Computed values

At the PET-MAD-S 1.6+D3(BJ) (machine-learned potential) level, TaRuP (F-43m) shows a formation energy of -0.6 eV per atom. According to BEEF-vdW, Pt2S3Te (P3m1) (remark: doubtful: it relaxed to a cell whose proportions differ from the given one's by over 8%) has a formation energy of -0.3 eV per atom. According to MACE-MPA-0 (machine-learned potential), CsRbThSrS4 (P2/m, no. 10) has a formation energy of -1.8 eV per atom. At the r²SCAN level, Sc6Al2CN (Fm-3m, no. 225) shows a formation energy of -1.0 eV per atom. According to MACE-MPA-0 (machine-learned potential), CaLi4P2 (R-3m, no. 166) has a formation energy of -0.8 eV per atom. At the r²SCAN level, MgInGaTe2S2 (P1, no. 1) shows a formation energy of -0.8 eV per atom. According to PBEsol+D3(BJ), Hg2Mg4SeTe5 (P3m1, no. 156) (remark: doubtful: it includes the strain energy of another functional's geometry) has a formation energy of -0.5 eV per atom. At the GGA-PBEsol level, ScIrSn (F-43m, no. 216) shows a formation energy of -0.7 eV per atom.